formula, system, method, remark, result
reaction Mo(acac)* → Mo(CH3C(O)CHC(CH2)O)* + H* on Mo(321), acac: acetylacetonate, r²SCAN+rVV10//rev-vdW-DF2, the same calculation in rev-vdW-DF2 missed its lab check, activation barrier from the adsorbed reactant 0.47 eV
the reaction Ru(dmbd)* → Ru* + dmbd* on Ru(10-11), "dmbd: 2,3-dimethylbutadiene", r²SCAN+rVV10//rev-vdW-DF2, the same calculation in rev-vdW-DF2 missed its lab check; an earlier saddle may be higher, activation barrier from the adsorbed reactant 0.46 eV
RhCl(CO)2* → Rh(CO)2* + Cl* on Rh(111) precovered with 6.0 H/nm², lateral cell area: 1.01 nm², r²SCAN+rVV10//rev-vdW-DF2, the same calculation in rev-vdW-DF2 missed its lab check on clean surfaces' barriers; the slab's lower magnetic state isn't used; the top lies below the separated reactants or products, "activation barrier from the adsorbed reactant -0.01 eV; energy of the transition state relative to the gas-phase reactant -3.91 eV; energy of the transition state less that on the clean surface, both relative to the gas -0.03 eV"